Calculated properties

crystal & space group & case & functional & remark & result & observed \\
\hline
BaNi2P3 & P21/c, #14 & - & PET-OMat-S (machine-learned potential) & - & E_f -0.7 eV atom⁻¹ & - \\
HfTaN & P4/nmm, #129 & (100)-oriented surface, thickness t = 8.2 Å & r²SCAN+D3(BJ)+SOC & - & D(E) averaged from about 0.2 eV below to about 0.2 eV above EF 0.624 states/eV per atom & - \\
InGaZnO4 & R3m & Pb substituting for In, 1 in 4 & LDA & doubtful: it includes the strain energy of another functional's geometry & substitution energy E_sub 2.3 eV & - \\
chalcopyrite CuGaSe2 & - & molybdenum-on-gallium substitution (Mo_Ga), 25% Mo doping & HLE17 & - & total spin moment per cell 1 Bohr magnetons; largest atomic spin magnetic moment 0.966 Bohr magnetons & - \\
Ba7GaBi2O2 & I4/mmm, #139 & (001)-oriented surface, thickness t = 14.4 Å & AM05 & doubtful: it includes the strain energy of another functional's geometry & surface energy per unit area 0.3 J m⁻² & - \\
ZrMnZn3Cu & R3m & - & LDA & - & computed energy gap 0.0 eV & - \\
MgCN2 & R-3m, #166 & gallium-on-magnesium substitution (Ga_Mg), 25% Ga doping & r2SCAN & - & unit-cell parameter a 3.255 Å; c 14.21 Å; ⟨d⟩ from the doped site to its 6 NNs 2.204 Å; relative change in volume per atom 0.009 % & - \\
MgSc2Pd3 & P4/mmm & (110) surface, 9.3 Å film & r²SCAN+rVV10 & - & surface energy per unit area 1.4 J m⁻² & - \\
CaCoS2 & Pmmn & - & HSE06 & doubtful: a missing or small moment may come from starting with too little spin, or none & computed energy gap 0.0 eV & - \\
V4FeGe3 & I4/mcm, #140 & - & r2SCAN & - & cell volume per atom 13 Å3/atom & - \\
Hf5CdSi4 & P1, #1 & dopants close together & r2SCAN & - & D(E) averaged from about 0.4 eV below to about 0.4 eV above EF 0.453 states/eV per atom & - \\
KZrTe2 & - & (11-20)-oriented film, about 8 Å thick, orientation given in the ordered crystal's axes, with sodium in place of the outermost potassium & PBEsol & - & WF 4.0 eV & - \\
EuSnF7 & P21, #4 & (001)-oriented surface, thickness t = 8.1 Å & PBEsol & - & net magnetization 0.7 μB/atom & - \\
AuBiO2 & - & (001) film, about 12 Å thick (on the ordered crystal's own axes), with Y for the outermost Bi & HSE06 & - & ionisation energy 4.9 eV & - \\
AgNCO & P21/m, #11 & chromium-on-silver substitution (Cr_Ag), substitution level 1/8 & r2SCAN & - & computed largest Eg near the Fermi energy 1.413 eV; computed energy gap between occupied and unoccupied states 1.413 eV & - \\
CdS & P42/mnm, #136 & (101)-oriented surface, thickness t = 10.7 Å & PBEsol & - & ionisation energy 6.0 eV & CdS (P63mc): ionisation energy = 7.21 eV \\
ordered In0.25Ga0.75Se0.75S0.25 & Pm, #6 & nanosheet, number of layers: 1 & r²SCAN+D4+SOC & doubtful: it includes the strain energy of another functional's geometry & E_f -0.6 eV atom⁻¹ & - \\
NbRhCoGa & F-43m, #216 & - & r2SCAN & - & D(E) averaged from about 0.2 eV below to about 0.2 eV above EF 0.141 states/eV per atom; spin polarisation near the Fermi level 99.13 %; largest atomic spin magnetic moment 1.647 Bohr magnetons & - \\
Mg3PdZn & - & (110)-oriented film, about 9 Å thick, orientation given in the ordered crystal's axes, with cadmium in place of the outermost magnesium & PBEsol & - & D(E) averaged from about 0.2 eV below to about 0.2 eV above EF 0.443 states/eV per atom & - \\
YSc2Pd3 & P4/mmm, #123 & (110)-oriented surface, thickness t = 9.4 Å & PBEsol & - & computed energy gap 0.0 eV & - \\
Sr2MnO3Cl & P4/nmm, #129 & (100)-oriented surface, thickness t = 3.9 Å & PBEsol & - & net magnetization 0.6 μB/atom & - \\
ordered In0.5Al0.125Ga0.375S0.75Se0.25 & - & nanosheet & PET-OMat-S (machine-learned potential) & - & E_f -0.6 eV atom⁻¹ & - \\
GaAl3Sb4 & I-42m & Bi substituting for Sb, 1 in 20 & PET-OMAD-S (machine-learned potential) & - & substitution energy E_sub 0.5 eV & - \\
SrCa2Pt & Pnma, #62 & neutral native calcium interstitial (Ca_i), 32-atom simulation cell, with respect to the elemental phases & BLYP & doubtful: it includes the strain energy of another functional's geometry & defect formation enthalpy ΔHf 2.4 eV & - \\